PBEsol predicts that Ca$_5$Ni$_2$Sb (I4/mcm) has a shear modulus G of 20 GPa and a Young's modulus of 50 GPa.